Computed values

Compound; Theory; Remark; Result
amorphous Hf₁₉.₄Al₁₀.₁Zr₅.₈La₃.₅O₄₂.₃N₁₉; r²SCAN+rVV10; a learned potential made the glass; mass density 7.45 g cm⁻³
amorphous SiO2-Al2O3-GeO2-ZrO2 (molar ratio 61.2:9.3:17.5:12); r²SCAN+rVV10; a learned potential made the glass; "mass density 3.025 g cm⁻³; elastic modulus (E) 75.776 GPa; mean number of nearest neighbours around a cation 4.217; mean bond length ⟨d⟩ 1.734 angstrom; formation energy E_f -2.848 eV per atom"
amorphous silver-germanium-arsenic-selenium (21 at.% Ag, 9 at.% Ge, 23 at.% As and 47 at.% Se); r²SCAN+rVV10; a learned potential made the glass; mass density 5.57 g cm⁻³
amorphous ZTO (Sn:Zn = 69:31); r²SCAN+rVV10; a learned potential made the glass; "mass density 6.309 g cm⁻³; elastic modulus (E) 118.132 GPa; mean number of nearest neighbours around a cation 5.416; mean bond length ⟨d⟩ 2.048 angstrom; formation energy E_f -1.709 eV per atom"
amorphous Ge27Ag20Ga19Se34; r²SCAN+rVV10; a learned potential made the glass; mass density 5.90 g cm⁻³
amorphous Si56Ge23Na21 oxide; r²SCAN+rVV10; a learned potential made the glass; "mass density 2.709 g cm⁻³; elastic modulus (E) 52.647 GPa; mean number of nearest neighbours around a cation 4.257; mean bond length ⟨d⟩ 1.853 angstrom; formation energy E_f -2.558 eV per atom"
amorphous La₂₀.₂Hf₉.₉Zr₆.₆O₆₃.₃; r²SCAN+rVV10; a learned potential made the glass; "mass density 6.840 g cm⁻³; elastic modulus (E) 100.493 GPa; mean number of nearest neighbours around a cation 6.514; mean bond length ⟨d⟩ 2.326 angstrom; formation energy E_f -3.738 eV per atom"
molybdenum-zinc-aluminum-boron glass (44 at.% Mo, 18 at.% Zn, 12 at.% Al and 26 at.% B); DFT (r2SCAN); a learned potential made the glass; mass density 7.67 g cm⁻³